Calculated properties

| Crystal | Case | Functional | Remark | First vertical ionization energy [eV] |
|---|---|---|---|---|
| gaseous SiF3Br | name: bromotrifluorosilane | ωB97M-V//ωB97X-D3(BJ) | may be wrong, to judge by measurements | 12.03 |